Simulation summary

crystal	case	functional	remark	log10 of the net rate per site in s⁻¹, ignoring competing reactions (150 °C)	log10 of the net rate per site in s⁻¹, ignoring competing reactions (250 °C)	log10 of the net rate per site in s⁻¹, ignoring competing reactions (350 °C)	log10 of the net rate per site in s⁻¹, ignoring competing reactions (450 °C)
amorphous SiO2 with 4.1 OH per nm², carrying the product of O-H* + Ru(C6H6)(chd) → O-Ru(C6H6)(chd·H)*	reaction Ru(C6H6)(chd·H)* + H2 → RuH(C6H6)* + chd·H2, 1.45 nm² cell, gas at 10 Pa	transition-state theory on HSE06-D3(BJ)//r2SCAN+rVV10	not checked against measurements; a lower path may exist; one patch of a glass that a learned potential made; the precursor's own reaction is doubtful; the reference surface relaxed to a lower form; the slab has a lower form	-9.0	-6.4	-4.6	-3.3